Calculated properties

MACE-MPA-0 (machine-learned potential) run on Ca2SiGeO6 in #225, m/n superlattice, m = 1, n = 1 finished: energy of formation = -2.63 eV per atom
PBEsol run on Yb2PdPtSb2 in #31, m/n superlattice, m = 2, n = 2 finished: bulk modulus = 91 GPa
PBEsol+DMFT run on FeCo3Al2 in P4/mmm finished: largest lasting moment of a d shell in the paramagnet = 2.513 μB, largest instantaneous moment of a d shell = 2.742 μB
LDA run on Au8CuAgIn2 in Pmmm, 1 + 1 superlattice (remark: doubtful: it includes the strain energy of another functional's geometry) finished: energy of formation = -0.05 eV per atom
GW (G0W0@r2SCAN) run on CuBSeS in #24, m/n superlattice, m = 1, n = 1 finished: median energy of the optical transitions = 5.938 eV
LAK run on Cd2SiGeN4 in #82, m/n superlattice, m = 3, n = 3 finished: hole mass (harmonic mean over directions) = 1.122 m_e
optB88-vdW run on Ca2Pt2Cd in Immm finished: density of states within about 0.4 eV of the Fermi level = 0.394 states/eV per atom
PBEsol run on SrMg2Cu in #63 finished: energy of formation = -0.10 eV per atom
MS2 run on BSiGeAs in #81, m/n superlattice, m = 2, n = 2 (remark: doubtful: it includes the strain energy of another functional's geometry) finished: energy of formation = -0.01 eV per atom
optB88-vdW+SOC run on Pt4CoNi in P4/nmm finished: density of states within about 0.4 eV of the Fermi level = 1.281 states/eV per atom, largest spin moment on one atom = 1.856 μB, largest orbital moment on one atom, in size = 0.058 μB
PET-MAD-S 1.6 (machine-learned potential) run on TiZnGa in P63/mmc finished: elastic constant C44 = 72.49 GPa, Poisson's ratio (Hill average) = 0.239, longitudinal speed of sound in a polycrystal = 5.280 km/s, transverse speed of sound in a polycrystal = 3.093 km/s, elastic Debye temperature = 412.4 K
HSE06 run on Ge2SeTe, nanosheet, 180°-twisted bilayer with Se directly above non-interfacial Ge finished: calculated band gap = 0.00 eV
r²SCAN run on RhPt2Al2 in #65 finished: volume = 14.5 Å³ per atom
r²SCAN run on AgInSeTe in R3m finished: volume = 31.3 Å³ per atom
rMS-RPBEl run on WV4Al in F-43m finished: density of states within about 0.4 eV of the Fermi level = 1.190 states/eV per atom
HSE12 run on Ca2In2S5, sheet, two layers, turned 180°, S over S finished: calculated band gap = 2.11 eV
r²SCAN run on Mo2Ni3Pt3 in #166, m/n superlattice, m = 1, n = 1 finished: density of states within about 0.4 eV of the Fermi level = 0.926 states/eV per atom, spin polarisation near the Fermi level = 38.56 %
TASK run on PdPtSe4 in #29, m/n superlattice, m = 2, n = 2 finished: calculated band gap = 0.00 eV
LDA run on La2Rh2Pd2BiSbAs2 in #99, m/n superlattice, m = 1, n = 1 finished: density of states within about 0.4 eV of the Fermi level = 0.466 states/eV per atom
PBEsol run on TaTiRu2 in #49, m/n superlattice, m = 2, n = 2 finished: density of states within about 0.4 eV of the Fermi level = 0.740 states/eV per atom
PBEsol run on AgInSe2 (silver indium selenide) in #166 finished: bulk modulus = 74 GPa [lab value: AgInSe2 (chalcopyrite, I-42d): bulk modulus 42 GPa]
PET-OMAD-S (machine-learned potential) run on CsSrSb in #129 finished: energy of formation = -0.81 eV per atom
r²SCAN run on MoWRhCo in #47, m/n superlattice, m = 2, n = 2 (remark: doubtful: differences from other cells or methods may come from unequal k-meshes, smearings or other settings) finished: density of states within about 0.4 eV of the Fermi level = 0.669 states/eV per atom
r²SCAN run on CaMgGeSiN4 in #82, m/n superlattice, m = 1, n = 1 (remark: doubtful) finished: hole mass (harmonic mean over directions) = 1.363 m_e
r²SCAN run on KYbSe2 (potassium ytterbium diselenide) in #194 finished: hole mass (harmonic mean over directions) = 0.514 m_e
PET-OMat-S (machine-learned potential) run on Co2AlGaGe2 in #14, m/n superlattice, m = 2, n = 2 finished: energy of formation = -0.26 eV per atom
PET-MAD-S 1.6 (machine-learned potential) run on BaCa2Zn2CdIn in #166, m/n superlattice, m = 2, n = 2 finished: bulk modulus = 30 GPa
SevenNet-0 (machine-learned potential) run on LaNiSiN in #129 finished: shear modulus (Hill average) = 37.08 GPa, Young's modulus (Hill average) = 102.0 GPa, elastic constant C11 = 173.8 GPa, elastic constant C12 = 116.9 GPa, elastic constant C13 = 120.5 GPa, elastic constant C33 = 164.6 GPa
HSE06 run on Sr2Ag2PBi in #156 (remark: doubtful: it includes the strain energy of another functional's geometry) finished: energy of formation = -0.70 eV per atom
LDA run on Rb2MnBr2Cl2 in I4/mmm, 1 + 1 superlattice (remark: not the ground state; doubtful: the gap is so narrow that the bands may be inverted) finished: hole mass (harmonic mean over directions) = 0.542 m_e
PBEsol run on Fe3Ru in #194 finished: energy of formation = 0.00 eV per atom
HSE06 run on Mg2Ag3Hg in #164 finished: density of states within about 0.4 eV of the Fermi level = 0.228 states/eV per atom